When the Zr 3d5/2 core level of BaZrO3 (I4/mcm) is calculated with DFT-HSE06, the binding energy from the valence band top is 177.63 eV.

We ran DFT-HSE06 on the Ag 3d5/2 core level of wurtz-stannite Ag2CdSiS4 and found that its binding energy from the valence band top is 365.02 eV.

We ran DFT-HSE06 on the F 1s core level of InOF (indium oxide fluoride) (Fddd) and found that its binding energy from the valence band top is 680.64 eV.

We ran r²SCAN+U on the V 2p3/2 core level of Zn2VO(PO4)2 (I4cm) and found that its binding energy from the valence band top is 517.19 eV.

We ran DFT-r2SCAN on the O 1s core level of SrNb2O6 (strontium metaniobate) (C2/m) (reference: IrO2, in space group 136) and found that its binding energy from the valence band top is 527.67 eV, its binding energy shift is -2.33 eV, its initial state part of the shift is -3.78 eV and its screening part of the shift is 1.45 eV.

We ran DFT-r2SCAN on the Zr 3d core level of BaZr(BO3)2 (R-3) (reference: zirconium, in space group 194) and found that its binding energy from the valence band top is 180.10 eV, its binding energy shift is 1.30 eV, its initial state part of the shift is -1.22 eV and its screening part of the shift is 2.52 eV.

When the Zr 3d5/2 core level of NZP-type BaZr4(PO4)6 is calculated with DFT-HSE06, the binding energy from the valence band top is 178.54 eV.

We ran DFT-r2SCAN on the Y 3d core level of Y2MoO6 (C2/c) (reference: yttrium, in space group 194) and found that its binding energy from the valence band top is 155.37 eV, its binding energy shift is -0.43 eV, its initial state part of the shift is -2.78 eV and its screening part of the shift is 2.35 eV.

We ran DFT-r2SCAN on the In 3d core level of ZnInGaO4 (IGZO) (Cmcm) (reference: indium, in space group 139) and found that its binding energy from the valence band top is 442.98 eV, its binding energy shift is -0.92 eV, its initial state part of the shift is -2.69 eV and its screening part of the shift is 1.77 eV.

When the La 3d5/2 core level of fergusonite LaNbO4 (C2/c) is calculated with DFT-HSE06, the binding energy from the valence band top is 827.07 eV.

We ran DFT-r2SCAN on the P 2p core level of chalcopyrite ZnSiP2 (I-42d) (reference: CoP, in space group 62) and found that its binding energy from the valence band top is 128.05 eV, its binding energy shift is -1.45 eV, its initial state part of the shift is -2.07 eV and its screening part of the shift is 0.62 eV.

When the B 1s core level of zinc-blende boron nitride is calculated with DFT-HSE06, the binding energy from the valence band top is 188.14 eV.

When the Al 2p3/2 core level of InAl7N8 (Cm) is calculated with DFT-HSE06, the binding energy from the valence band top is 71.01 eV.

When the Zr 3d5/2 core level of 1T-zirconium disulphide is calculated with DFT-HSE06, the binding energy from the valence band top is 179.25 eV.

When the O 1s core level of HfTe3O8 (Ia-3) is calculated with DFT-HSE06, the binding energy from the valence band top is 527.08 eV.

We ran DFT-HSE06 on the Ta 4f7/2 core level of Ta2Ni3S8 (Pbam) and found that its binding energy from the valence band top is 22.94 eV.

When the Te 3d core level of GeTe (germanium(II) telluride) (Pnma) (reference: NiTe2, in space group 164) is calculated with DFT-r2SCAN, the binding energy from the valence band top is 572.74 eV, the binding energy shift is 0.12 eV, the initial state part of the shift is -0.44 eV and the screening part of the shift is 0.56 eV.

When the Nb 3d core level of Sr2TmNbO6 (Imm2) (reference: niobium, in space group 229) is calculated with DFT-r2SCAN, the binding energy from the valence band top is 204.77 eV, the binding energy shift is 2.47 eV, the initial state part of the shift is 0.48 eV and the screening part of the shift is 1.99 eV.

When the Si 2p core level of pyrophyllite dehydroxylate (Al2Si4O11) (reference: silicon, in space group 227) is calculated with DFT-r2SCAN, the binding energy from the valence band top is 101.34 eV, the binding energy shift is 2.55 eV, the initial state part of the shift is -0.17 eV and the screening part of the shift is 2.72 eV.

When the P 2p3/2 core level of chalcopyrite cadmium tin diphosphide is calculated with DFT-HSE06, the binding energy from the valence band top is 127.98 eV.

When the Cd 3d5/2 core level of MgCd3Te4 (P-43m) is calculated with DFT-HSE06, the binding energy from the valence band top is 402.04 eV.

When the Zr 3d core level of HfZr3O8 (I-42m) (reference: zirconium, in space group 194) is calculated with DFT-r2SCAN, the binding energy from the valence band top is 179.49 eV, the binding energy shift is 0.69 eV, the initial state part of the shift is -1.38 eV and the screening part of the shift is 2.06 eV.

When the Cu 2p core level of Cu2HgSiS4 (Pmn21) (reference: copper, in space group 225) is calculated with DFT-r2SCAN, the binding energy from the valence band top is 932.26 eV, the binding energy shift is -0.44 eV, the initial state part of the shift is -1.49 eV and the screening part of the shift is 1.05 eV.

When the Fe 2p core level of alpha-Fe2O3 (R-3c) (reference: LaFePO, in space group 129) is calculated with DFT-r2SCAN, the binding energy from the valence band top is 708.96 eV, the binding energy shift is 2.16 eV, the initial state part of the shift is 1.20 eV and the screening part of the shift is 0.96 eV.

When the Ge 3d5/2 core level of GeAsSe (Pnna) is calculated with DFT-HSE06, the binding energy from the valence band top is 28.89 eV.

We ran DFT-HSE06 on the Bi 4f7/2 core level of BiFeO3 (R3m) and found that its binding energy from the valence band top is 155.28 eV.

We ran DFT-HSE06 on the Pt 4f7/2 core level of PtS (platinous sulfide) (P42/m) and found that its binding energy from the valence band top is 70.31 eV.

When the S 2p core level of Mo2SeS3 (P3m1) (reference: 2H-TaS2, in space group 194) is calculated with DFT-r2SCAN, the binding energy from the valence band top is 161.82 eV, the binding energy shift is 1.01 eV, the initial state part of the shift is 0.83 eV and the screening part of the shift is 0.17 eV.

We ran DFT-r2SCAN on the Ti 2p core level of La4Ti3O12 (R-3) (reference: titanium, in space group 194) and found that its binding energy from the valence band top is 454.95 eV, its binding energy shift is 1.15 eV, its initial state part of the shift is -0.69 eV and its screening part of the shift is 1.84 eV.

We ran DFT-HSE06 on the Sr 3d5/2 core level of SrGa4O7 (C2/c) and found that its binding energy from the valence band top is 129.45 eV.

We ran DFT-r2SCAN on the B 1s core level of Al3BN4 (Cm) (reference: ZrB2, in space group 191) and found that its binding energy from the valence band top is 189.40 eV, its binding energy shift is 1.50 eV, its initial state part of the shift is 0.06 eV and its screening part of the shift is 1.43 eV.

When the O 1s core level of TlAgTeO3 (Iba2) (reference: IrO2, in space group 136) is calculated with DFT-r2SCAN, the binding energy from the valence band top is 528.66 eV, the binding energy shift is -1.34 eV, the initial state part of the shift is -2.27 eV and the screening part of the shift is 0.93 eV.